First-principles data

ωB97X-D3(BJ) predicts that the B(CH3)2(N(CH3)2) + SiH3CH3 product channel of the gas-phase B(CH3)3 + SiH3N(CH3)2 reaction has a d(B-C) for the reacting bond of reactant 1 of 1.58 angstrom, a MBO of the reacting B–C bond in reactant 1 of 1.19, a q_Hirshfeld(B) in the first reactant of 0.20 e, a Si–N bond length (reacting bond, second reactant) of 1.72 angstrom, a Mayer bond order in reactant 2 of the Si–N bond involved in the reaction of 1.11 and a q_Hirshfeld(Si) in reactant 2 of 0.34 e.
ωB97X-D3(BJ) predicts that the transition state of the gas-phase ligand exchange Ru(C2H5)Cp(CO)2 + BCl3 → RuCpCl(CO)2 + BCl2CH2CH3 (reaction path with spin multiplicity 1) has a B-C distance (forming bond) of 1.60 angstrom and a MBO(B···C) for the bond being formed of 1.03.
ωB97X-D3(BJ) predicts that gaseous BMe2(Me-amd)⁺ (doublet, cation of: (N,N'-dimethylacetamidinato)dimethylborane) has a distance from central B to ligand C of 1.582 angstrom, a shortest distance from the central boron atom to a ligand nitrogen atom of 1.661 angstrom, a longest center-to-ligand B–N distance of 1.667 angstrom, a C–B–C interatomic angle of 122 deg, an angle C-B-N of 113 deg and a N–B–N interatomic angle of 75 deg.
ωB97X-D3(BJ) predicts that the reactant complex (RC) for the ligand-exchange reaction AlH(CH3)Cl + BH3 → AlH2Cl + BH2CH3 in the gas phase (S = 0) has a separation of the boron and carbon atoms between which the reaction forms a bond of 3.50 angstrom and a Mayer bond order of the new B–C bond made by the reaction of 0.00.